Computed values

* HfS2 (hafnium sulfide) in P63mc: vdW-DF-cx formation energy -1.6 eV per atom
* V4ZnGe3 (vanadium zinc germanide) in I4/mcm: r2SCAN meta-GGA formation energy -0.3 eV per atom
* TiNb4Sn2Si (titanium niobium tin silicide) in I4/mcm: DFT (PBEsol) formation energy -0.5 eV per atom
* AsS2Sc2Tl in P-3m1: r2SCAN meta-GGA formation energy -1.6 eV per atom
* In(SO4)(OH) in Cc: r2SCAN meta-GGA formation energy -1.5 eV per atom
* Cs6Zn2O5 (cesium zinc oxide) in Cm: r2SCAN meta-GGA formation energy -1.4 eV per atom
* P2S6Zn2 in C2/m: r²SCAN+rVV10 formation energy -0.5 eV per atom
* LiCl (lithium chloride) in Fm-3m: HSE06+D3 formation energy -2.1 eV per atom [expt.: formation enthalpy = -97.7 kcal/mol (single crystal, 298 K)]
* ThIrSi (thorium iridium silicide) in I41md: r2SCAN meta-GGA formation energy -1.1 eV per atom
* ZrTiTe4 (zirconium titanium telluride) in P2/m: r²SCAN+rVV10 formation energy -0.9 eV per atom
* kagome metal Bi5CsTi3: r²SCAN+rVV10 formation energy -0.4 eV per atom
* HfCu2Si2 (hafnium copper silicide) in Cmcm: r2SCAN meta-GGA formation energy -0.4 eV per atom
* LaOsSi in P4/nmm: r2SCAN meta-GGA formation energy -0.7 eV per atom
* ZrSnTe in P4/nmm: r2SCAN meta-GGA formation energy -0.8 eV per atom
* CdZnTe2 (cadmium zinc telluride) in I-42d: r2SCAN meta-GGA formation energy -0.6 eV per atom
* Nb2MoO6(SeO3)(SeO4) in C2: HSE06+D3 formation energy -1.6 eV per atom